Calculated properties

* gas-phase reaction Mo(NEtMe)6 → Mo(NHMe)(NEtMe)5 + C2H4: ωB97M(2)//PBE0-D3(BJ) (remark: not checked against measurements; far from the other functionals) activation enthalpy at 298 K (one step) 302.5 kJ/mol
* InGaZnO4 in P2/m, F on O's site next to interstitial F, with its cations ordered, in its lowest form at each charge: HSEsol (remark: the supercell may bias an open shell's anisotropy; not checked against measurements) slope of the formation energy with tensile biaxial strain in the (001) plane (charge +1, Fermi level at the valence band top) -154 meV/%, slope of the formation energy with tensile strain under uniaxial stress along [100] (charge +1, Fermi level at the valence band top) -41 meV/%
* cyclo[CH2CH2CH2CHCHCH]* on Co(0001): rev-vdW-DF2 (remark: this method missed its lab check) formation energy (against CH4(g) and H2(g)) 4.39 eV
* Mo(110) (clean surface), MoO2Br2 adsorbed on a full inhibitor layer of aniline (bound by aniline → C6H6N* + ½ H2; 2.6 per nm²), less one molecule per cell,, at a gas pressure of 10 Pa, in a 1.54 nm² simulation cell: transition-state theory on rev-vdW-DF2//r2SCAN+rVV10 (remark: not checked against measurements; its electronic state is in doubt; with estimated vibrations) log10 of the equilibrium fractional coverage by the intact molecule, ignoring reactions (400 °C) 0.0